Simulation summary

zinc- and titanium-codoped wurtzite AlN, with 8.33% and 8.33% of cation sites occupied, respectively, (0001) film, in-plane biaxial strain +3%, a single quasi-random Al40Zn4Ti4N48 configuration
functional: r2SCAN+rVV10
mean atomic charge of Al from Bader analysis: 2.50 e
mean atomic charge of Zn from Bader analysis: 1.10 e
mean atomic charge of Ti from Bader analysis: 2.06 e
mean atomic charge of N from Bader analysis: -2.34 e

P42/nmc tetragonal Hf0.5Zr0.5O2, Al on 6.25% of cation sites, compensating O vacancies on 1.56% of O sites, polar-phase (111) in-plane lattice, ε_∥ = 0%, this phase in its lowest-energy epitaxial orientation, single quasirandom Hf15Zr15Al2O63 supercell
functional: r2SCAN+rVV10
remark: the tetragonal cell is distorted, and is tetragonal only on average
mean atomic charge of Al from Bader analysis: 2.58 e
mean atomic charge of Hf from Bader analysis: 2.73 e
mean atomic charge of Zr from Bader analysis: 2.70 e
mean atomic charge of O from Bader analysis: -1.37 e

antipolar orthorhombic (Pbca) ZrO2 with Al on 3.12% of the cation sites, Sc on 3.12% of the cation sites and compensating vacancies on 1.56% of the O sites, stress-free, one quasi-random Zr30AlScO63 cell
functional: r2SCAN+rVV10
mean atomic charge of Al from Bader analysis: 2.59 e
mean atomic charge of Zr from Bader analysis: 2.69 e
mean atomic charge of Sc from Bader analysis: 2.14 e
mean atomic charge of O from Bader analysis: -1.35 e

zinc- and silicon-codoped wurtzite AlN, with 16.7% and 16.7% of cation sites occupied, respectively, stress-free, Al32Zn8Si8N48 SQS supercell, one configuration
functional: r2SCAN+rVV10
mean atomic charge of Al from Bader analysis: 2.50 e
mean atomic charge of Zn from Bader analysis: 1.11 e
mean atomic charge of Si from Bader analysis: 3.15 e
mean atomic charge of N from Bader analysis: -2.38 e

zinc- and titanium-codoped wurtzite Al0.67Sc0.33N, with 2.08% and 2.08% of cation sites occupied, respectively, stress-free, Al30Sc16TiZnN48 SQS supercell, one configuration
functional: r2SCAN+rVV10
mean atomic charge of Al from Bader analysis: 2.49 e
mean atomic charge of Sc from Bader analysis: 1.88 e
mean atomic charge of Zn from Bader analysis: 1.07 e
mean atomic charge of Ti from Bader analysis: 2.05 e
mean atomic charge of N from Bader analysis: -2.25 e

monoclinic (P21/c) ZrO2 with Al on 9.38% of the cation sites and V on 9.38% of the cation sites, stress-free, one quasi-random Zr26Al3V3O64 cell
functional: r2SCAN+rVV10
mean atomic charge of Al from Bader analysis: 2.59 e
mean atomic charge of Zr from Bader analysis: 2.68 e
mean atomic charge of V from Bader analysis: 2.35 e
mean atomic charge of O from Bader analysis: -1.32 e

wz-Al0.67Sc0.33N with a cation-site Ga concentration of 16.7%, (0001) film, in-plane biaxial strain -2%, a single quasi-random Al24Sc16Ga8N48 configuration
functional: r2SCAN+rVV10
mean atomic charge of Al from Bader analysis: 2.50 e
mean atomic charge of Sc from Bader analysis: 1.87 e
mean atomic charge of Ga from Bader analysis: 1.64 e
mean atomic charge of N from Bader analysis: -2.15 e

wz-Al0.75Sc0.25N with a cation-site Lu concentration of 4.17%, stress-free, Al34Sc12Lu2N48 SQS supercell, one configuration
functional: r2SCAN+rVV10
mean atomic charge of Al from Bader analysis: 2.49 e
mean atomic charge of Sc from Bader analysis: 1.89 e
mean atomic charge of Lu from Bader analysis: 1.93 e
mean atomic charge of N from Bader analysis: -2.32 e